Computed values

| compound | space group | system | functional | remark | result |
|---|---|---|---|---|---|
| AlMg₂NaS₃Se | Cm | (010)-plane biaxial strain: +1% | HSE06 | - | first-shell Se bond distance (max.) 2.816 Å; ε_zz (z normal to the (010) plane) -1.048 % |
| BiSbSe₂Te₂ | Cm | at p = 1 GPa | PBEsol | doubtful: the cells may differ in a second way, such as a distortion that only some of them made, so their differences needn't come from the stated change | first-shell Se bond distance (max.) 2.956 Å; ΔV/V -7.935 % |
| Au₆CsFrSe₄ | C2/m | (010)-plane biaxial strain: +1.6% | HSE06 | - | first-shell Se bond distance (max.) 2.446 Å; ε_zz (z normal to the (010) plane) -1.830 % |
| Al₂S₂Se₃ | Cm | [010] axis strained uniaxially by +2% | HSE06 | - | first-shell Se bond distance (max.) 2.823 Å; average lateral strain -0.635 % |
| Mg₂Pb₃S₃Se₂ | Imm2 | at p = 8 GPa | HSE06 | - | first-shell Se bond distance (max.) 2.893 Å; ΔV/V -10.61 % |
| ordered SnS₀.₇₅Se₀.₂₅ | Amm2 | at p = 3 GPa | r2SCAN+rVV10 | - | first-shell Se bond distance (max.) 2.921 Å; ΔV/V -6.354 % |
| ordered FeTe₀.₅Se₀.₅S | Pm | at p = 12 GPa | r2SCAN | - | first-shell Se bond distance (max.) 2.510 Å; ΔV/V -7.958 % |
| CoSe₅Ta | Cmcm | - | r2SCAN+rVV10 | - | first-shell Se bond distance (max.) 2.641 Å |
| Se2S | P21 | -3.6% biaxial strain in the (001) plane | HSE06+D3 | doubtful: two programs disagree under rev-vdW-DF2 | first-shell Se bond distance (max.) 2.353 Å |
| ordered Mg₀.₅Zn₀.₅S₀.₅Se₀.₅ | P2/m | at p = 3 GPa | r2SCAN | - | first-shell Se bond distance (max.) 2.659 Å; ΔV/V -3.446 % |
| Cd3Zn4SSe6 | Cm | +1.5% uniaxial strain along [010] | HSE06 | - | first-shell Se bond distance (max.) 2.655 Å; average lateral strain -0.462 % |
| ordered Sb₂S₀.₅Se₂.₅ | C2/m | (001)-plane biaxial strain: -2.4% | r2SCAN | - | first-shell Se bond distance (max.) 3.366 Å; ε_zz (z normal to the (001) plane) 1.925 % |
| LuNbSe₄ | C2/c | (001)-plane biaxial strain: -0.5% | r2SCAN | - | first-shell Se bond distance (max.) 2.960 Å; ε_zz (z normal to the (001) plane) 0.437 % |
| C₁₈H₁₄O₂Se₂ | P1̄ | - | r2SCAN+D3(BJ) | - | first-shell Se bond distance (max.) 1.878 Å |
| CoCuSe₄Sn | Imma | (001)-plane biaxial strain: +3% | HSE06 | - | first-shell Se bond distance (max.) 2.696 Å; ε_zz (z normal to the (001) plane) -2.821 % |
| α-tin selenide | Pnma | - | r2SCAN+rVV10 | - | first-shell Se bond distance (max.) 2.775 Å |
| ordered HfTe₀.₂₅Se₀.₇₅ | C2 | (010)-plane biaxial strain: +1.6% | r2SCAN | - | first-shell Se bond distance (max.) 2.801 Å; ε_zz (z normal to the (010) plane) -1.390 % |
| C₇H₄F₂Se | P2₁/m | at p = 0.5 GPa | HSE06+D3 | - | first-shell Se bond distance (max.) 1.815 Å; ΔV/V -5.759 % |
| CdPb₃Se₄ | Amm2 | at p = 4 GPa | r2SCAN+rVV10 | - | first-shell Se bond distance (max.) 3.092 Å; ΔV/V -8.088 % |
| Zn4S2SeTe | Pm | -2.4% biaxial strain in the (001) plane | HSE06 | - | first-shell Se bond distance (max.) 2.464 Å; ε_zz (z normal to the (001) plane) 2.009 % |
| ordered BiSe₁.₇₅S₀.₂₅ | Cm | [010] axis strained uniaxially by -2.4% | r2SCAN+D3(BJ) | - | first-shell Se bond distance (max.) 2.939 Å; average lateral strain 0.592 % |
| BiGeSe₂Y₄ | Imma | at p = 1.5 GPa | r2SCAN | - | first-shell Se bond distance (max.) 3.049 Å; ΔV/V -2.067 % |
| MoS₄Se₂Sn₂ | C2/m | (001)-plane biaxial strain: -2% | r2SCAN+rVV10 | - | first-shell Se bond distance (max.) 2.666 Å; ε_zz (z normal to the (001) plane) 1.937 % |
| Sc2Se3 | Fddd | - | HSE06 | - | first-shell Se bond distance (max.) 2.735 Å |
| Pb₃SSeSnTe₂ | Pmm2 | (001)-plane biaxial strain: +1.6% | HSE06 | - | first-shell Se bond distance (max.) 3.208 Å; ε_zz (z normal to the (001) plane) -1.282 % |
| HfTi3Se8 | C2/m | at 2 GPa | r2SCAN | - | first-shell Se bond distance (max.) 2.664 Å; ΔV/V -3.050 % |
| PtSe₃TeZr | Cm | at p = 0.5 GPa | r2SCAN+D3(BJ) | - | first-shell Se bond distance (max.) 2.788 Å; ΔV/V -1.733 % |
| arsenic triselenide | C2/m | [010] axis strained uniaxially by -2% | HSE06+D3 | - | first-shell Se bond distance (max.) 2.873 Å; average lateral strain 0.770 % |
| ordered Mg₀.₂Cd₀.₈S₀.₆Te₀.₁Se₀.₃ | Pm | at p = 6 GPa | r2SCAN | - | first-shell Se bond distance (max.) 2.595 Å; ΔV/V -8.590 % |
| ordered CoPTe₀.₆₂₅Se₀.₃₇₅ | P1 | - | HSE06 | - | first-shell Se bond distance (max.) 2.537 Å |
| Sb2O2Se | Immm | at 1.5 GPa | r2SCAN | - | first-shell Se bond distance (max.) 2.854 Å; ΔV/V -1.715 % |
| BCuSSe | Cc | at p = 16 GPa | HSE06 | - | first-shell Se bond distance (max.) 2.008 Å; ΔV/V -11.05 % |